When KAuS (space group Cmcm) is calculated with r²SCAN+rVV10, the magnetization M is 0.00 μB per atom. We ran r²SCAN, from the optical spectrum on ScCuSi (space group P6₃/mmc) and found that its free-carrier plasma frequency ωp is 3.31 eV. When inverse spinel Mg₂SnO₄ (space group Imma) is calculated with HSE06 hybrid DFT, the calculated smallest direct gap is 4.53 eV, the calculated density is 4.77 g/cm³ and the formation energy ΔEcp relative to the most competing phases is 10 meV per atom. When Mg2SnO4 (Fd-3m) is measured, the density is 4.74 g/cm³. We ran r2SCAN meta-GGA on LuPt (space group Pnma) and found that its calculated density is 14.85 g/cm³, its formation energy ΔEcp relative to the most competing phases is -84 meV per atom, its crystal binding energy relative to isolated atoms is 6.39 eV per atom and its density of states at the Fermi level is 0.52 per eV per atom. We ran PBEsol, fully quasi-harmonic on LaB₂C₂ (space group P4/mbm) and found that its average linear CTE at room temperature from full quasi-harmonic PBEsol calculations is 5.3 ppm/°C. When KNbTe₂ (space group P6₃/mmc) (carriers: electrons) is calculated with PBEsol, with HSE06's band energies, the percentage of n-type resistivity due to acoustic-phonon scattering, rounded to the nearest 5% is 10 % and the electron density-of-states effective mass (HSE06) is 2.82 m0. We ran r²SCAN+rVV10, for the best-conducting or the mean polarisation on CaMgBiAs (space group I4/mmm) and found that its energy of the lowest-lying plasmon mode for the most conducting or the mean polarization is 2.02 eV. We ran r²SCAN+rVV10 on NaBaLaI₃Br₃ (space group P6̄) and found that its volume per atom is 33.1 Å³ per atom. We ran r²SCAN, for one domain at 0 K on LaBO₃ (space group R3m) and found that its absolute value of the piezoelectric charge constant d33 along the c axis is 15.2 pC/N. We ran r2SCAN meta-GGA on ScPdIn (space group P6̄2m) and found that its ΔEf is -0.81 eV per atom. When Ge2ON2 (space group Cmc21) is calculated with the Wannier-Mott model (on r²SCAN's masses and permittivity), the Wannier-Mott exciton binding energy is 0.291 eV and the exciton Bohr radius (Wannier-Mott model) is 6.4 Å. We ran r²SCAN+rVV10 on AuSiP (space group R3m) and found that its ΔEf is -0.21 eV per atom. When BaHI (space group P4/nmm) is calculated with r²SCAN+rVV10, the calculated density is 5.16 g/cm³ and the crystal binding energy relative to isolated atoms is 3.47 eV per atom. In the lab, it shows a density of 4.8 g/cm³ (PbClF type, 298 K). When CaCdO2 (space group I41/amd) is calculated with r2SCAN meta-GGA, the calculated density is 5.74 g/cm³, the formation energy ΔEcp relative to the most competing phases is -1 meV per atom and the crystal binding energy relative to isolated atoms is 4.46 eV per atom. When BaPbSn₂O₆ (space group Imm2) is calculated with HSE06 hybrid DFT, the volume per atom is 13.9 Å³ per atom. When Ti₅Ga₄ (space group P6₃/mcm) is calculated with r2SCAN meta-GGA, the ΔEf is -0.50 eV per atom.